Calculated properties

According to r2SCAN+D4, O11V2W2 [P-1] has a total magnetic moment per atom of 0.00 μB per atom.

According to r2SCAN+rVV10, ordered Hg0.2Cd0.8S [R3m] has a shear elastic modulus of 15 GPa and a Young's modulus of 43 GPa.

According to r2SCAN+rVV10, the (010) surface of BeRb2Se2 [Ibam] has an ionisation energy of 3.20 eV.

According to r²SCAN, CaCdF6Sr [P4/nmm] has a total magnetic moment per atom of 0.00 μB per atom.

At the r²SCAN level, CIrY3 [Cmcm] shows a B0 of 97 GPa.

According to r²SCAN, BeCu2GeSe4 [I-4] has a theoretical density of 5.38 g/cm³, an energy relative to the most stable decomposition products of 8 meV atom⁻¹ and a cohesive energy per atom of 3.66 eV/atom.

According to PET-MAD, the (010) surface of CrB-type BNi has an E_ads(H2, molecular) (MLIP energies and geometries) of -0.10 eV.

At the derived from r2SCAN, and from the RPA on the lowest face (on RPBE's orbitals, with r2SCAN's relaxation) level, AlF6Sc [Fm-3m] shows a RPA-based ideal brittle fracture toughness KG of 0.47 MPa √m.

According to rev-vdW-DF2, CaSe2Tl2 [R-3m] has a total magnetic moment per atom of 0.00 μB per atom.

According to r²SCAN, the (013) surface of MnP-type PdSi [Pnma] has a surface energy γ of 1.28 J m⁻².

At the r2SCAN+rVV10 level, FeI12Tb7 [R-3] shows a B0 of 22 GPa.

According to r²SCAN, the (103) surface of Sc2WAl3 [P4/mmm] has a work function of 4.05 eV.

At the HSE level, Al2O5Sr2 [Ima2] shows a computed Eg^dir of 4.57 eV and a computed Eg (with SOC) of 4.57 eV.

At the r2SCAN+rVV10 level, AlHO4Sr3 [I4/mcm] shows a B0 of 96 GPa.

According to HSE, double perovskite Ca2MgO6W has a computed Eg^dir of 5.05 eV, a theoretical density of 5.52 g/cm³ and an energy relative to the most stable decomposition products of -7 meV atom⁻¹.

According to r²SCAN, BaTe9Zr8 [P-6m2] has a B0 of 84 GPa.

According to r²SCAN, Hf3O [P6_322] has an atomic volume of 17.1 Å^3/atom.

According to RPBE, the (100) surface of η-carbide CMo6Ni6 has a hydrogen adsorption energy calculated with the RPBE functional of -0.62 eV, an energy of adsorption of CO (GGA-RPBE) of -1.49 eV and a relative adsorption energy Ead(H) − Ead(CO) at the RPBE level of 0.86 eV.

According to r²SCAN, Ba3S5Sn [Pnma] has a theoretical density of 4.30 g/cm³, an energy relative to the most stable decomposition products of 31 meV atom⁻¹ and a cohesive energy per atom of 4.50 eV/atom.

According to r2SCAN+rVV10, SnSiI8 [P213] has a theoretical density of 4.44 g/cm³, an energy relative to the most stable decomposition products of 2 meV atom⁻¹ and a cohesive energy per atom of 2.39 eV/atom.

At the r²SCAN level, Ba2O6SbTl [C2/m] shows a formation energy per atom of -2.11 eV/atom.

At the r2SCAN+rVV10 level, Ag6Cl12Rb [R-3] shows a total magnetic moment per atom of 0.00 μB per atom.

According to the study of adsorption in HSE06+D4 (starting from r2SCAN's structures), the (102) surface of AsOSmZn [P4/nmm] has an E_ads of CO (HSE06+D4) of -0.47 eV.

According to r2SCAN+rVV10, AgCu2NbTe4 [P-42m] has a total magnetic moment per atom of 0.00 μB per atom.

According to r²SCAN, BaLaHf2N4 [P4/nmm] has an atomic volume of 17.2 Å^3/atom.

At the HSE level, Al2BeGe2O8 [I4_1/acd] shows a computed energy gap of 5.61 eV.

At the HSE level, Cl14MgMo6 [R-3] shows a computed Eg^dir of 4.04 eV and a computed Eg (with SOC) of 3.97 eV.

At the HSE level, LiMg3N4SrY [C2/m] shows a computed Eg^dir of 2.78 eV and a computed Eg (with SOC) of 2.77 eV.

At the r2SCAN+rVV10 level, SSeW [C2/m] shows a theoretical density of 8.38 g/cm³, an energy relative to the most stable decomposition products of 1 meV atom⁻¹ and a cohesive energy per atom of 5.49 eV/atom.

According to r²SCAN, CaCu2Sn [Fm-3m] has an atomic volume of 18.1 Å^3/atom.

At the r2SCAN+rVV10 level, Ba6Bi3O [Cmc21] shows an atomic volume of 45.4 Å^3/atom.

At the r²SCAN level, NiIrGe2 [P21/c] shows a theoretical density of 11.29 g/cm³, an energy relative to the most stable decomposition products of -41 meV atom⁻¹, a cohesive energy per atom of 5.24 eV/atom and a Fermi-level density of states of 0.10 per eV per atom.